DFT results

a supported Re_6 cluster on bare GaN(10-10) was studied in r2SCAN+rVV10 (remark: this method missed its lab check; reactions weren't searched for, so a lower one may exist), where its energy of a surface-bond-breaking form relative to the ground-state intact form equals -0.08 eV.

a 4-atom Re nanocluster on a single-layer 1T-HfS2 nanosheet was studied in r2SCAN+rVV10 (remark: this method missed its lab check; reactions weren't searched for, so a lower one may exist), where its energy of a surface-bond-breaking form relative to the ground-state intact form equals -4.09 eV.

a 6-atom Mo cluster on CH3-terminated Si(111), with one CH3 per top-layer Si atom was studied in r2SCAN+rVV10 (remark: this method missed its lab check; reactions weren't searched for, so a lower one may exist), where its energy of a surface-bond-breaking form relative to the ground-state intact form equals -5.78 eV.

Within DFT-PBEsol, a 6-atom Re cluster on θ-TaN(0001), with a full layer of NH in the places of the next N (remark: an idealized termination; the same calculation in r2SCAN+rVV10 missed its lab check; reactions weren't searched for, so a lower one may exist) is found to have an energy of a surface-bond-breaking form relative to the ground-state intact form of -2.36 eV.

Within r2SCAN+rVV10, a 2-atom Ni nanocluster on a single-layer 1T-PtSe2 nanosheet (remark: this method missed its lab check; reactions weren't searched for, so a lower one may exist) is found to have an energy of a surface-bond-breaking form relative to the ground-state intact form of -1.05 eV.

a supported Fe_6 cluster on bare GaAs(110) was studied in r2SCAN+rVV10 (remark: this method missed its lab check; reactions weren't searched for, so a lower one may exist), where its energy of a surface-bond-breaking form relative to the ground-state intact form equals -2.07 eV.

Fe_2 on F-terminated TiN(111), F filling every site of the next N layer was studied in r2SCAN+rVV10 (remark: an idealized termination; this method missed its lab check; reactions weren't searched for, so a lower one may exist), where its energy of a surface-bond-breaking form relative to the ground-state intact form equals -1.54 eV.